compound & case & theory & remark & result \\
\hline
ionization of [Sc(C$_2$HO$_4$)(H$_2$O)$_5$]²⁺ in water to H⁺ and the conjugate base [Sc(C$_2$O$_4$)(H$_2$O)$_5$]⁺ & ligand, in any protonation state: oxalate & ωB97M-V/SMD//B3LYP-D4 with 12 explicit outer waters & this method missed its lab check; the method's mean absolute error on like measurements is 1.6 log units & ionisation constant pKa at 25 °C -2.0; standard free energy of reaction (ΔG°_r, 25 °C) -11.2 kJ/mol \\
dissociation equilibrium [Zn(C$_3$H$_4$N$_2$)$_2$(H$_2$O)$_4$]²⁺ ⇄ H⁺ + [Zn(C$_3$H$_4$N$_2$)$_2$(OH)(H$_2$O)]⁺ + 2 H$_2$O in aqueous medium & ligand, in any protonation state: imidazole & ωB97M-V/SMD//B3LYP-D4 with no outer waters and a literature proton hydration energy & this method missed its lab check; the method's mean absolute error on like measurements is 4.1 log units & ionisation constant pKa at 25 °C 4.0; standard free energy of reaction (ΔG°_r, 25 °C) 22.8 kJ/mol \\
formation of [Cd(C$_4$H$_4$O$_6$)(OH)(H$_2$O)$_2$]⁻ from [Cd(C$_4$H$_4$O$_6$)(H$_2$O)$_5$] in aqueous solution with release of 2 H$_2$O and one H⁺ & ligand, in any protonation state: L-tartrate & ωB97M-V/SMD//B3LYP-D4 with 12 explicit outer waters & this method missed its lab check; the method's mean absolute error on like measurements is 1.6 log units & ionisation constant pKa at 25 °C 9.3; standard free energy of reaction (ΔG°_r, 25 °C) 53.0 kJ/mol \\
the aqueous equilibrium [Cr(C2HO4)(H2O)4]²⁺ ⇌ [Cr(C2O4)(H2O)4]⁺ + H⁺ & ligand, in any protonation state: oxalate & ωB97M-V/C-PCM//B3LYP-D4 with no outer waters and a literature proton hydration energy & the same calculation in ωB97M-V/SMD missed its lab check & ionisation constant pKa at 25 °C -13.7 \\
reaction [Ge(H$_3$SiO$_4$)$_2$(OH)$_2$] + H$_2$O ⇌ [Ge(H$_3$SiO$_4$)$_2$(OH)$_3$]⁻ + H⁺ in aqueous solution & ligand, in any protonation state: silicate & LC-ωPBE-D3(BJ)/SMD//B3LYP-D4 with no outer waters and a literature proton hydration energy & the same calculation in ωB97M-V/SMD missed its lab check; the method's mean absolute error on like measurements is 4.1 log units & ionisation constant pKa at 25 °C 9.3 \\
the aqueous equilibrium [Ce(C3H3O4)(H2O)7]³⁺ ⇌ [Ce(C3H3O4)(OH)(H2O)6]²⁺ + H⁺ & ligand, in any protonation state: malonate & r²SCAN-D4/SMD//B3LYP-D4 with 12 explicit outer waters & the same calculation in ωB97M-V/SMD missed its lab check; the method's mean absolute error on like measurements is 2.6 log units & ionisation constant pKa at 25 °C 1.0 \\
ionization of [Ce(C$_2$H$_7$O$_7$P$_2$)(H$_2$O)$_6$]²⁺ in water to H⁺ and the conjugate base [Ce(C$_2$H$_6$O$_7$P$_2$)(H$_2$O)$_6$]⁺ & ligand, in any protonation state: 1-hydroxyethane-1,1-diphosphonate & LC-ωPBE-D3(BJ)/SMD//B3LYP-D4 with no outer waters and a literature proton hydration energy & the same calculation in ωB97M-V/SMD missed its lab check; the method's mean absolute error on like measurements is 4.1 log units & ionisation constant pKa at 25 °C 0.3 \\
aqueous acid–base equilibrium [B(H$_2$PO$_4$)(OH)$_2$(H$_2$O)] ⇌ [B(HPO$_4$)(OH)$_2$]⁻ + H⁺ + H$_2$O & ligand, in any protonation state: phosphate & ωB97M-V/SMD//B3LYP-D4 with 12 explicit outer waters & this method missed its lab check; the method's mean absolute error on like measurements is 1.6 log units & ionisation constant pKa at 25 °C 0.8; standard free energy of reaction (ΔG°_r, 25 °C) 4.4 kJ/mol \\
the aqueous equilibrium [Bi(NO3)(H2O)7]²⁺ ⇌ [Bi(NO3)(OH)(H2O)5]⁺ + H2O + H⁺ & ligand, in any protonation state: nitrate & DLPNO-CCSD(T)/CBS//B3LYP-D4 plus ωB97M-V/SMD solvation with no outer waters and a literature proton hydration energy & the same calculation in ωB97M-V/SMD missed its lab check; the method's mean absolute error on like measurements is 4.4 log units & ionisation constant pKa at 25 °C -1.2 \\
dissociation equilibrium [Bi(C$_4$H$_5$O$_6$)(H$_2$O)$_7$]²⁺ ⇄ H⁺ + [Bi(C$_4$H$_4$O$_6$)(H$_2$O)$_5$]⁺ + 2 H$_2$O in aqueous medium & ligand, in any protonation state: L-tartrate & r²SCAN-D4/SMD//B3LYP-D4 with no outer waters and a literature proton hydration energy & the same calculation in ωB97M-V/SMD missed its lab check; the method's mean absolute error on like measurements is 4.0 log units & ionisation constant pKa at 25 °C -3.3 \\
reaction [Ca(C$_2$O$_4$)(H$_2$O)$_6$] + H$_2$O ⇌ [Ca(C$_2$O$_4$)(OH)(H$_2$O)$_6$]⁻ + H⁺ in aqueous solution & ligand, in any protonation state: oxalate & r²SCAN-D4/SMD//B3LYP-D4 with no outer waters and a literature proton hydration energy & the same calculation in ωB97M-V/SMD missed its lab check; the method's mean absolute error on like measurements is 4.0 log units & ionisation constant pKa at 25 °C 18.4 \\
dissociation of [Hf(C$_6$H$_4$O$_2$)(H$_2$O)$_6$]²⁺ into [Hf(C$_6$H$_4$O$_2$)(OH)(H$_2$O)$_4$]⁺, H$_2$O and H⁺ in water & ligand, in any protonation state: catecholate & LC-ωPBE-D3(BJ)/SMD//B3LYP-D4 with no outer waters and a literature proton hydration energy & the same calculation in ωB97M-V/SMD missed its lab check; the method's mean absolute error on like measurements is 4.1 log units & ionisation constant pKa at 25 °C -2.6 \\